DFT results

MgAuCu2 (P4/mmm), neutral Au vacancy, 32-atom cell, from the pure elements by r²SCAN → formation energy 1.57 eV
tantalum niobium carbide (TaNb₂C₃) (P4/nmm) by r2SCAN+SOC → cell volume per atom 11.2 Å³ per atom
6R-tantalum disulfide by r2SCAN+D3(BJ) → electronic DOS in a window of about ±0.4 eV centered on the Fermi energy 0.502 states/eV per atom
2H-copper aluminum oxide, (10-10) surface plane, 7.4 Å thin film by r²SCAN → surface formation energy 1.15 J/m^2
AuIn (P21/m), neutral Au-on-In antisite, 24-atom cell by HSE06 → electronic DOS in a window of about ±0.4 eV centered on the Fermi energy 0.286 states/eV per atom
magnesium vanadium zinc oxide (Mg₆VZnO₈) (P4/mmm), neutral vacant magnesium site (site 3 of 3), pure-element reservoirs, 32-atom supercell by WC (remark: doubtful: it includes the strain energy of another functional's geometry) → formation energy 2.59 eV
Ag₃Al₅ intermetallic (P3m1), substitutional zinc impurity at the silver site (site 2 of 6), x_Zn = 16.7% by LDA → electronic DOS in a window of about ±0.4 eV centered on the Fermi energy 0.362 states/eV per atom
ZrNb₄Mn₅ intermetallic (P4/mmm), (110) surface plane, 6.5 Å thin film by LDA → work function 4.20 eV
perovskite YbCoO₃, (100) surface plane, 10.8 Å thin film by MACE-MPA-0+D3(BJ) (machine-learned potential) → surface formation energy 1.61 J/m^2
Sc₃Hf₂ZrIr₆ intermetallic (Cmmm) by PBEsol → B0 189 GPa
ordered Ge₀.₇₅Si₀.₂₅ (I-42d), (110) surface plane, slab thickness 7.9 Å, H-passivated by HSE06 → IP 4.82 eV
α-Sn (Fd-3m) by r2SCAN-L → electronic DOS in a window of about ±0.4 eV centered on the Fermi energy 0.067 states/eV per atom
NpAsS (P4/nmm) by PBEsol → cell length a 3.802 angstrom, cell length c 7.958 angstrom, density 9.934 g cm⁻³, average nearest-neighbour interatomic distance 2.723 angstrom, shortest nearest-neighbor distance 2.688 angstrom; vs measured: a = 3.883, c = 8.344 Å (ZrSiS type)
ordered Hf₀.₅Ti₀.₅Mn₂ (F-43m) by N12 → electronic DOS in a window of about ±0.4 eV centered on the Fermi energy 1.234 states/eV per atom, spin polarization around the Fermi energy 21.40 %, maximum local spin moment 0.843 μ_B
InGa3Se3S, sheet by HISS (remark: doubtful) → IP 6.66 eV
barium strontium tin sulfide (Ba₂Sr₂SnS₅) (Cm) by HSE06 → computed VBM–CBM gap 2.32 eV